Relaxed structures from a DFT study of interstitial N at the metastable form of the coincidence interface of C54 TiSi2(001) with N-terminated TiN(111)

They can include metastable forms and reference structures, such as a clean host or a free molecule. Learned potentials proposed many of the starting structures, and made any amorphous part.

A slab (N76Si80Ti97, net moment 2.5 μB), relaxed in r2SCAN with the first 59 atoms held:
253
Lattice="11.873 4.1324 0 2.3153 12.3972 0 0 0 33.23" pbc="T T F"
Ti 6.681 12.847 12.448
Ti 1.513 0.639 12.522
Ti 5.979 2.877 12.541
Ti 7.616 5.262 12.514
Ti 4.733 5.464 12.549
Ti 12.098 7.407 12.549
Ti 9.21 7.651 12.517
Ti 6.356 7.856 12.505
Ti 3.435 8.077 12.505
Ti 7.928 10.238 12.548
Ti 5.11 10.427 12.481
Ti 3.102 3.053 12.57
Ti 10.534 5.026 12.566
Ti 1.791 5.681 12.616
Ti 10.799 10.035 12.579
Ti 2.23 10.663 12.608
Ti 12.423 12.433 12.615
Ti 9.538 12.677 12.582
Ti 11.206 15.053 12.567
N 4.486 2.087 13.59
N 1.609 2.26 13.645
N 10.602 6.675 13.614
N 7.726 6.929 13.596
N 1.984 7.333 13.628
N 6.113 4.529 13.705
N 6.452 9.472 13.668
N 5.291 12.108 13.702
N 9.004 4.4 13.827
N 9.258 9.31 13.815
N 3.703 9.65 13.781
N 10.833 11.763 13.75
N 7.948 11.984 13.769
N 2.391 12.278 13.806
N 9.711 14.342 13.759
N 12.093 9.033 13.856
N 12.606 14.183 13.867
N 3.217 4.712 14.22
N 4.814 7.095 14.188
Si 4.128 8.533 15.147
Ti 4.155 11.219 15.131
Si 6.618 12.36 15.052
Ti 9.077 11.016 15.167
Si 8.97 5.514 15.3
Ti 6.744 7.011 15.324
Ti 11.276 15.274 15.314
Si 1.839 1.852 15.378
Ti 4.311 2.91 15.352
Si 6.627 4.293 15.409
Si 4.253 5.746 15.351
Ti 11.431 7.12 15.373
Si 9.136 8.355 15.383
Si 6.536 9.832 15.397
Si 11.361 12.067 15.446
Si 13.204 13.62 15.448
Si 9.004 14.188 15.393
Si 11.645 4.557 15.455
Ti 1.834 7.019 15.526
Si 11.561 9.672 15.485
Si 1.997 4.238 15.583
N 4.492 2.131 6.512
N 1.606 2.35 6.52
N 8.991 4.295 6.523
N 6.107 4.516 6.523
N 3.222 4.738 6.53
N 10.604 6.695 6.522
N 7.722 6.906 6.512
N 4.834 7.121 6.518
N 1.954 7.342 6.543
N 12.217 9.093 6.538
N 9.342 9.304 6.518
N 6.456 9.517 6.503
N 3.566 9.732 6.517
N 10.96 11.694 6.539
N 8.079 11.915 6.509
N 5.188 12.133 6.5
N 2.307 12.348 6.519
N 12.568 14.083 6.536
N 9.697 14.304 6.526
Ti 2.987 1.401 7.331
Ti 11.981 5.747 7.349
Ti 9.1 5.964 7.343
Ti 6.218 6.186 7.342
Ti 7.836 8.576 7.332
Ti 4.951 8.792 7.333
Ti 9.45 10.969 7.347
Ti 6.569 11.188 7.318
Ti 3.688 11.401 7.332
Ti 8.185 13.583 7.337
Ti 7.484 3.576 7.351
Ti 4.6 3.794 7.351
Ti 1.721 4.011 7.361
Ti 3.334 6.402 7.363
Ti 10.717 8.356 7.354
Ti 2.071 9.008 7.37
Ti 12.329 10.752 7.383
Ti 11.067 13.358 7.368
Ti 12.682 15.75 7.355
N 1.493 0.676 8.874
N 5.998 2.849 8.876
N 3.106 3.077 8.881
N 10.495 5.024 8.886
N 7.62 5.236 8.88
N 4.72 5.457 8.894
N 1.838 5.677 8.906
N 12.101 7.426 8.886
N 9.222 7.636 8.881
N 6.335 7.842 8.867
N 3.453 8.063 8.886
N 10.834 10.031 8.91
N 7.962 10.245 8.867
N 5.07 10.464 8.858
N 2.19 10.673 8.89
N 12.447 12.419 8.912
N 9.58 12.639 8.891
N 6.693 12.863 8.865
N 11.199 15.027 8.9
Ti 4.495 2.157 10.019
Ti 1.605 2.348 10.042
Ti 9 4.295 10.035
Ti 10.61 6.687 10.038
Ti 7.712 6.893 10.024
Ti 4.83 7.116 10.024
Ti 9.339 9.3 10.031
Ti 6.451 9.512 10.016
Ti 3.571 9.724 10.036
Ti 8.079 11.912 10.008
Ti 5.183 12.124 9.986
Ti 9.697 14.315 10.037
Ti 6.108 4.52 10.069
Ti 3.227 4.74 10.069
Ti 1.956 7.325 10.095
Ti 12.222 9.088 10.065
Ti 10.96 11.697 10.091
Ti 2.311 12.333 10.059
Ti 12.584 14.076 10.069
N 6.578 11.177 11.229
N 2.993 1.411 11.26
N 7.504 3.575 11.299
N 4.6 3.806 11.309
N 1.727 4.014 11.32
N 12.001 5.738 11.29
N 9.12 5.966 11.294
N 6.207 6.177 11.291
N 3.331 6.391 11.328
N 10.719 8.376 11.299
N 7.827 8.576 11.267
N 4.96 8.772 11.256
N 2.068 9.005 11.328
N 9.433 10.984 11.322
N 3.706 11.385 11.295
N 11.063 13.375 11.332
N 8.193 13.594 11.264
N 12.706 15.745 11.328
N 12.322 10.753 11.353
Ti 3.025 9.066 17.387
Ti 7.822 9.076 17.428
Si 7.79 11.813 17.4
Ti 10.169 13.2 17.429
Ti 5.478 13.253 17.372
Si 7.794 3.551 17.536
Ti 5.464 5 17.477
Ti 10.216 4.954 17.465
Si 7.918 6.379 17.547
Si 5.426 7.725 17.485
Si 10.212 10.434 17.537
Si 5.448 10.575 17.47
Si 2.999 11.779 17.472
Si 12.575 14.669 17.534
Si 0.779 2.271 17.621
Si 5.5 2.257 17.564
Si 3.123 3.598 17.596
Si 3.152 6.343 17.563
Si 10.186 7.663 17.584
Ti 12.633 9.093 17.655
Si 12.507 11.762 17.709
Si 3.115 2.194 19.638
Si 5.439 3.582 19.642
Si 5.527 6.396 19.617
Si 3.029 7.731 19.638
Si 7.826 7.711 19.635
Ti 5.459 9.115 19.607
Si 3.119 10.464 19.61
Si 7.868 10.502 19.56
Si 10.173 11.823 19.648
Si 5.377 11.856 19.578
Ti 7.809 13.211 19.606
Si 10.227 14.606 19.63
Ti 0.718 0.789 19.653
Si 10.167 3.581 19.664
Ti 3.091 4.993 19.702
Ti 7.857 4.955 19.661
Si 10.258 6.335 19.659
Ti 10.227 9.083 19.693
Ti 12.563 13.251 19.709
Si 0.714 3.542 19.75
Si 12.629 10.485 19.784
Ti 4.271 6.995 21.738
Ti 6.619 11.154 21.692
Si 6.612 13.885 21.728
Ti 6.676 2.914 21.75
Si 4.322 4.304 21.783
Si 9.068 4.274 21.822
Si 6.633 5.649 21.788
Si 11.387 5.621 21.817
Ti 9.053 7.037 21.783
Si 6.676 8.419 21.763
Si 11.436 8.42 21.837
Si 4.25 9.741 21.755
Si 8.985 9.841 21.752
Si 4.271 12.556 21.782
Si 9.019 12.591 21.763
Ti 13.779 15.306 21.75
Ti 1.942 2.877 21.868
Si 1.905 5.619 21.947
Si 1.904 8.396 21.869
Ti 11.375 11.172 21.862
Si 11.343 13.937 21.853
Ti 4.271 2.884 23.836
Si 4.329 8.287 23.789
Si 6.803 9.819 23.79
Si 6.334 12.549 23.76
Si 6.614 4.346 23.929
Si 11.488 4.312 23.913
Si 4.456 5.561 23.907
Si 8.981 5.617 23.912
Si 9.031 8.561 23.857
Ti 4.211 11.101 23.908
Ti 9.024 11.235 23.928
Si 8.984 13.985 23.897
Si 13.619 14.041 23.881
Ti 11.295 7.029 23.973
Ti 6.734 7.096 23.994
Si 11.505 9.717 24.015
Si 11.394 12.584 23.982
Si 1.911 1.475 24.144
Si 1.757 4.228 24.055
Ti 1.896 7.081 24.12
Ti 11.302 15.304 24.083
Si 3.185 9.09 25.634
Si 7.502 13.12 25.645
Si 5.612 9.153 25.665
Si 3.309 4.687 25.788
Ti 10.246 4.891 25.978
Si 9.239 7.366 25.954
Si 9.842 9.876 25.958
Si 11.855 11.123 26.031
Ti 9.984 13.045 26.038
Si 3.172 2.271 26.127
Ti 5.947 3.091 26.108
Ti 7.672 5.227 26.082
Ti 12.605 13.51 26.111
Si 6.808 7.455 26.694
Si 10.91 15.346 26.793

A slab (N76Si80Ti97, net moment 0.6 μB), relaxed in r2SCAN with the first 59 atoms held:
253
Lattice="11.873 4.1324 0 2.3153 12.3972 0 0 0 33.23" pbc="T T F"
Ti 6.681 12.847 12.448
Ti 1.513 0.639 12.522
Ti 5.979 2.877 12.541
Ti 7.616 5.262 12.514
Ti 4.733 5.464 12.549
Ti 12.098 7.407 12.549
Ti 9.21 7.651 12.517
Ti 6.356 7.856 12.505
Ti 3.435 8.077 12.505
Ti 7.928 10.238 12.548
Ti 5.11 10.427 12.481
Ti 3.102 3.053 12.57
Ti 10.534 5.026 12.566
Ti 1.791 5.681 12.616
Ti 10.799 10.035 12.579
Ti 2.23 10.663 12.608
Ti 12.423 12.433 12.615
Ti 9.538 12.677 12.582
Ti 11.206 15.053 12.567
N 4.486 2.087 13.59
N 1.609 2.26 13.645
N 10.602 6.675 13.614
N 7.726 6.929 13.596
N 1.984 7.333 13.628
N 6.113 4.529 13.705
N 6.452 9.472 13.668
N 5.291 12.108 13.702
N 9.004 4.4 13.827
N 9.258 9.31 13.815
N 3.703 9.65 13.781
N 10.833 11.763 13.75
N 7.948 11.984 13.769
N 2.391 12.278 13.806
N 9.711 14.342 13.759
N 12.093 9.033 13.856
N 12.606 14.183 13.867
N 3.217 4.712 14.22
N 4.814 7.095 14.188
Si 4.128 8.533 15.147
Ti 4.155 11.219 15.131
Si 6.618 12.36 15.052
Ti 9.077 11.016 15.167
Si 8.97 5.514 15.3
Ti 6.744 7.011 15.324
Ti 11.276 15.274 15.314
Si 1.839 1.852 15.378
Ti 4.311 2.91 15.352
Si 6.627 4.293 15.409
Si 4.253 5.746 15.351
Ti 11.431 7.12 15.373
Si 9.136 8.355 15.383
Si 6.536 9.832 15.397
Si 11.361 12.067 15.446
Si 13.204 13.62 15.448
Si 9.004 14.188 15.393
Si 11.645 4.557 15.455
Ti 1.834 7.019 15.526
Si 11.561 9.672 15.485
Si 1.997 4.238 15.583
N 4.492 2.131 6.512
N 1.606 2.35 6.519
N 8.991 4.295 6.523
N 6.107 4.516 6.523
N 3.222 4.738 6.53
N 10.604 6.695 6.522
N 7.722 6.906 6.512
N 4.834 7.121 6.518
N 1.954 7.342 6.543
N 12.217 9.093 6.538
N 9.342 9.304 6.518
N 6.456 9.517 6.503
N 3.566 9.732 6.517
N 10.96 11.694 6.539
N 8.079 11.915 6.509
N 5.188 12.133 6.5
N 2.307 12.348 6.519
N 12.568 14.083 6.536
N 9.697 14.304 6.526
Ti 2.987 1.401 7.331
Ti 11.981 5.747 7.349
Ti 9.1 5.964 7.343
Ti 6.218 6.186 7.341
Ti 7.836 8.576 7.332
Ti 4.951 8.792 7.333
Ti 9.45 10.969 7.347
Ti 6.569 11.188 7.317
Ti 3.688 11.401 7.332
Ti 8.185 13.583 7.337
Ti 7.484 3.575 7.351
Ti 4.6 3.794 7.351
Ti 1.721 4.011 7.361
Ti 3.334 6.402 7.363
Ti 10.717 8.356 7.354
Ti 2.071 9.008 7.37
Ti 12.329 10.752 7.383
Ti 11.067 13.358 7.368
Ti 12.682 15.75 7.355
N 1.493 0.676 8.874
N 5.998 2.849 8.875
N 3.106 3.077 8.881
N 10.495 5.024 8.886
N 7.62 5.236 8.879
N 4.72 5.457 8.894
N 1.838 5.677 8.906
N 12.101 7.426 8.885
N 9.222 7.637 8.881
N 6.335 7.842 8.867
N 3.453 8.063 8.886
N 10.834 10.031 8.91
N 7.962 10.245 8.867
N 5.07 10.464 8.857
N 2.19 10.673 8.89
N 12.447 12.419 8.912
N 9.58 12.639 8.891
N 6.693 12.862 8.865
N 11.199 15.027 8.9
Ti 4.495 2.157 10.019
Ti 1.605 2.348 10.043
Ti 9 4.295 10.035
Ti 10.61 6.686 10.038
Ti 7.711 6.893 10.023
Ti 4.83 7.116 10.024
Ti 9.339 9.3 10.03
Ti 6.451 9.512 10.017
Ti 3.571 9.724 10.036
Ti 8.079 11.911 10.008
Ti 5.182 12.124 9.986
Ti 9.697 14.315 10.037
Ti 6.108 4.52 10.07
Ti 3.227 4.74 10.069
Ti 1.955 7.326 10.096
Ti 12.222 9.088 10.065
Ti 10.96 11.697 10.091
Ti 2.311 12.333 10.059
Ti 12.584 14.076 10.069
N 6.578 11.177 11.228
N 2.993 1.411 11.26
N 7.504 3.576 11.298
N 4.599 3.806 11.309
N 1.727 4.014 11.32
N 12.001 5.738 11.29
N 9.12 5.966 11.294
N 6.206 6.177 11.291
N 3.331 6.391 11.328
N 10.719 8.375 11.299
N 7.827 8.576 11.267
N 4.96 8.772 11.256
N 2.069 9.005 11.328
N 9.432 10.984 11.322
N 3.706 11.385 11.295
N 11.063 13.375 11.332
N 8.193 13.595 11.263
N 12.706 15.745 11.327
N 12.322 10.753 11.353
Ti 3.028 9.068 17.389
Ti 7.821 9.08 17.446
Si 7.786 11.807 17.423
Ti 5.476 13.246 17.385
Ti 10.168 13.2 17.429
Si 7.793 3.553 17.537
Ti 5.462 4.995 17.476
Ti 10.217 4.955 17.469
Si 5.428 7.719 17.492
Si 10.21 10.439 17.532
Si 5.458 10.571 17.488
Si 3.007 11.781 17.474
Si 12.576 14.679 17.527
Si 5.5 2.242 17.568
Si 0.779 2.265 17.614
Si 3.12 3.585 17.593
Si 3.152 6.339 17.555
Si 7.917 6.382 17.554
Si 10.184 7.667 17.585
Ti 12.633 9.092 17.64
Si 12.511 11.768 17.693
Si 3.119 2.183 19.645
Si 5.431 3.576 19.631
Si 5.535 6.38 19.623
Si 3.036 7.729 19.626
Ti 5.46 9.1 19.623
Si 3.121 10.471 19.608
Si 7.856 10.507 19.621
Si 5.405 11.839 19.618
Si 10.142 11.826 19.634
Ti 7.807 13.21 19.636
Si 10.222 14.603 19.625
Ti 0.725 0.793 19.652
Si 0.697 3.545 19.72
Si 10.167 3.584 19.672
Ti 3.091 4.985 19.689
Ti 7.851 4.951 19.672
Si 10.249 6.341 19.665
Si 7.818 7.703 19.657
Ti 10.202 9.094 19.691
Si 12.603 10.485 19.746
Ti 12.555 13.257 19.681
Ti 6.651 2.893 21.734
Ti 4.277 6.999 21.724
Si 4.247 9.759 21.745
Ti 1.911 2.892 21.827
Si 4.293 4.29 21.771
Si 9.072 4.274 21.834
Si 6.639 5.598 21.823
Si 11.385 5.623 21.802
Si 1.88 5.66 21.846
Ti 9.044 7.028 21.807
Si 1.916 8.42 21.817
Si 6.685 8.412 21.808
Si 11.396 8.415 21.802
Si 8.982 9.798 21.818
Ti 6.623 11.152 21.816
Ti 11.358 11.19 21.803
Si 4.281 12.556 21.779
Si 9.011 12.555 21.82
Si 6.584 13.867 21.787
Si 11.353 13.934 21.828
Ti 13.783 15.298 21.764
Si 4.377 8.329 23.753
Si 9.055 13.977 23.837
Ti 4.247 2.901 23.862
Si 6.685 4.207 23.92
Si 11.555 4.324 23.899
Si 4.367 5.625 23.866
Ti 11.363 7.069 23.936
Si 8.871 8.453 23.932
Si 11.502 9.762 23.876
Ti 4.267 11.122 23.893
Si 11.394 12.591 23.949
Si 13.682 13.975 23.891
Si 1.933 1.46 24.042
Si 1.711 4.32 23.964
Si 9.044 5.632 23.958
Ti 6.69 6.961 23.993
Ti 1.854 7.061 24.018
Si 6.755 9.723 23.96
Si 6.459 12.61 23.958
Ti 9.058 11.166 24.057
Ti 11.414 15.299 24.062
Si 3.298 9.123 25.635
Si 7.625 13.676 25.706
Si 2.875 5.451 25.759
Si 5.65 8.766 25.831
Si 2.459 3.02 25.939
Si 10.334 8.703 25.856
Si 11.093 11.071 25.918
Ti 5.12 4.309 25.972
Ti 10.489 5.121 25.98
Ti 10.105 13.467 26.03
Ti 7.865 4.724 26.082
Si 8.566 7.108 26.064
Ti 12.746 13.109 26.081
Si 6.206 6.626 26.639
Si 11.729 15.295 26.776

A slab (N76Si80Ti97, net moment 2.3 μB), relaxed in r2SCAN with the first 59 atoms held:
253
Lattice="11.873 4.1324 0 2.3153 12.3972 0 0 0 33.23" pbc="T T F"
Ti 6.681 12.847 12.448
Ti 1.513 0.639 12.522
Ti 5.979 2.877 12.541
Ti 7.616 5.262 12.514
Ti 4.733 5.464 12.549
Ti 12.098 7.407 12.549
Ti 9.21 7.651 12.517
Ti 6.356 7.856 12.505
Ti 3.435 8.077 12.505
Ti 7.928 10.238 12.548
Ti 5.11 10.427 12.481
Ti 3.102 3.053 12.57
Ti 10.534 5.026 12.566
Ti 1.791 5.681 12.616
Ti 10.799 10.035 12.579
Ti 2.23 10.663 12.608
Ti 12.423 12.433 12.615
Ti 9.538 12.677 12.582
Ti 11.206 15.053 12.567
N 4.486 2.087 13.59
N 1.609 2.26 13.645
N 10.602 6.675 13.614
N 7.726 6.929 13.596
N 1.984 7.333 13.628
N 6.113 4.529 13.705
N 6.452 9.472 13.668
N 5.291 12.108 13.702
N 9.004 4.4 13.827
N 9.258 9.31 13.815
N 3.703 9.65 13.781
N 10.833 11.763 13.75
N 7.948 11.984 13.769
N 2.391 12.278 13.806
N 9.711 14.342 13.759
N 12.093 9.033 13.856
N 12.606 14.183 13.867
N 3.217 4.712 14.22
N 4.814 7.095 14.188
Si 4.128 8.533 15.147
Ti 4.155 11.219 15.131
Si 6.618 12.36 15.052
Ti 9.077 11.016 15.167
Si 8.97 5.514 15.3
Ti 6.744 7.011 15.324
Ti 11.276 15.274 15.314
Si 1.839 1.852 15.378
Ti 4.311 2.91 15.352
Si 6.627 4.293 15.409
Si 4.253 5.746 15.351
Ti 11.431 7.12 15.373
Si 9.136 8.355 15.383
Si 6.536 9.832 15.397
Si 11.361 12.067 15.446
Si 13.204 13.62 15.448
Si 9.004 14.188 15.393
Si 11.645 4.557 15.455
Ti 1.834 7.019 15.526
Si 11.561 9.672 15.485
Si 1.997 4.238 15.583
N 4.492 2.131 6.512
N 1.606 2.35 6.52
N 8.991 4.295 6.523
N 6.107 4.516 6.523
N 3.222 4.738 6.53
N 10.604 6.695 6.522
N 7.722 6.906 6.512
N 4.834 7.121 6.518
N 1.954 7.342 6.543
N 12.217 9.093 6.538
N 9.342 9.304 6.518
N 6.456 9.517 6.503
N 3.566 9.732 6.517
N 10.96 11.694 6.539
N 8.079 11.915 6.509
N 5.188 12.133 6.5
N 2.307 12.348 6.519
N 12.568 14.083 6.536
N 9.697 14.304 6.526
Ti 2.987 1.401 7.331
Ti 11.981 5.747 7.349
Ti 9.1 5.964 7.343
Ti 6.218 6.186 7.341
Ti 7.836 8.576 7.332
Ti 4.951 8.792 7.333
Ti 9.45 10.969 7.347
Ti 6.569 11.188 7.317
Ti 3.688 11.401 7.332
Ti 8.185 13.583 7.337
Ti 7.484 3.575 7.351
Ti 4.6 3.794 7.351
Ti 1.721 4.011 7.361
Ti 3.334 6.402 7.363
Ti 10.717 8.356 7.354
Ti 2.071 9.008 7.37
Ti 12.329 10.752 7.383
Ti 11.067 13.358 7.368
Ti 12.682 15.75 7.355
N 1.493 0.676 8.874
N 5.998 2.849 8.876
N 3.106 3.077 8.881
N 10.495 5.024 8.886
N 7.62 5.236 8.879
N 4.72 5.457 8.894
N 1.838 5.677 8.906
N 12.101 7.426 8.885
N 9.222 7.636 8.881
N 6.335 7.842 8.867
N 3.453 8.063 8.886
N 10.834 10.031 8.91
N 7.962 10.245 8.867
N 5.07 10.464 8.858
N 2.19 10.673 8.89
N 12.447 12.419 8.912
N 9.58 12.639 8.891
N 6.693 12.863 8.865
N 11.199 15.027 8.9
Ti 4.495 2.157 10.019
Ti 1.605 2.349 10.043
Ti 9 4.295 10.035
Ti 10.61 6.687 10.037
Ti 7.712 6.893 10.024
Ti 4.83 7.116 10.024
Ti 9.339 9.3 10.031
Ti 6.451 9.512 10.016
Ti 3.571 9.724 10.036
Ti 8.079 11.912 10.008
Ti 5.182 12.124 9.985
Ti 9.697 14.315 10.037
Ti 6.108 4.52 10.069
Ti 3.227 4.74 10.069
Ti 1.956 7.326 10.095
Ti 12.222 9.089 10.065
Ti 10.96 11.697 10.091
Ti 2.311 12.333 10.059
Ti 12.584 14.076 10.069
N 6.578 11.177 11.229
N 2.993 1.411 11.26
N 7.504 3.575 11.299
N 4.599 3.806 11.309
N 1.727 4.014 11.32
N 12.001 5.738 11.29
N 9.12 5.966 11.294
N 6.207 6.177 11.291
N 3.331 6.391 11.328
N 10.719 8.375 11.299
N 7.827 8.576 11.267
N 4.96 8.772 11.256
N 2.068 9.005 11.328
N 9.433 10.984 11.322
N 3.706 11.385 11.295
N 11.063 13.375 11.332
N 8.193 13.594 11.264
N 12.706 15.745 11.328
N 12.322 10.753 11.353
Ti 3.024 9.064 17.387
Ti 7.819 9.075 17.434
Si 7.785 11.818 17.411
Ti 10.165 13.199 17.432
Ti 5.474 13.25 17.373
Si 7.789 3.546 17.541
Ti 5.462 4.993 17.484
Ti 10.214 4.951 17.464
Si 7.915 6.375 17.547
Si 5.424 7.716 17.49
Si 10.212 10.441 17.536
Si 5.447 10.565 17.467
Si 2.995 11.775 17.47
Si 12.573 14.669 17.533
Si 5.503 2.248 17.579
Si 0.783 2.268 17.61
Si 3.119 3.595 17.598
Si 3.15 6.337 17.57
Si 10.183 7.663 17.578
Ti 12.63 9.096 17.641
Si 12.506 11.773 17.7
Ti 0.718 0.793 19.645
Si 3.129 2.18 19.639
Si 5.525 6.386 19.633
Si 3.038 7.729 19.644
Si 7.817 7.701 19.634
Ti 5.457 9.107 19.609
Si 3.121 10.459 19.607
Si 7.862 10.502 19.567
Si 5.389 11.845 19.568
Si 10.154 11.833 19.649
Ti 7.803 13.211 19.646
Si 10.22 14.6 19.634
Si 0.689 3.548 19.713
Si 5.432 3.578 19.662
Si 10.163 3.586 19.663
Ti 3.096 4.978 19.714
Ti 7.848 4.952 19.668
Si 10.25 6.333 19.652
Ti 10.211 9.086 19.687
Ti 12.564 13.25 19.707
Si 12.611 10.488 19.757
Ti 6.621 11.153 21.7
Si 4.279 12.511 21.73
Ti 13.767 15.29 21.743
Si 4.277 1.508 21.813
Ti 1.923 2.896 21.787
Ti 6.667 2.908 21.761
Si 9.062 4.269 21.822
Si 6.627 5.624 21.808
Si 11.383 5.623 21.806
Ti 4.269 6.967 21.758
Ti 9.045 7.022 21.773
Si 6.68 8.404 21.77
Si 11.421 8.423 21.822
Si 4.245 9.738 21.756
Si 8.985 9.847 21.763
Ti 11.365 11.18 21.835
Si 9.022 12.595 21.82
Si 11.351 13.941 21.845
Si 4.289 4.254 21.861
Si 1.876 5.668 21.87
Si 1.916 8.387 21.865
Si 1.807 1.448 23.831
Si 4.367 8.27 23.795
Si 8.965 8.517 23.824
Si 6.805 9.794 23.798
Si 6.514 12.463 23.831
Si 11.482 4.245 23.894
Si 1.693 4.3 23.903
Si 6.649 4.301 23.892
Si 9.021 5.615 23.932
Si 11.489 9.753 23.941
Ti 4.276 11.111 23.923
Si 8.999 14.018 23.91
Si 13.663 14.007 23.876
Si 4.413 5.535 23.974
Ti 6.753 7.066 24.017
Ti 11.315 7.063 24.015
Ti 9.065 11.217 23.995
Si 11.405 12.601 23.972
Ti 4.13 2.845 24.056
Ti 1.908 7.009 24.131
Ti 11.349 15.313 24.075
Si 3.251 9.07 25.631
Si 5.664 9.1 25.71
Si 7.666 13.187 25.73
Si 3.012 4.868 25.77
Si 1.551 2.785 25.867
Si 9.087 7.249 25.92
Si 9.945 9.567 25.878
Ti 5.15 12.964 25.891
Ti 10.463 5.052 25.965
Si 11.7 11.151 25.997
Ti 7.657 5.033 26.052
Ti 10.139 13.37 26.059
Ti 12.711 13.459 26.111
Si 6.764 7.31 26.724
Si 11.387 15.478 26.813
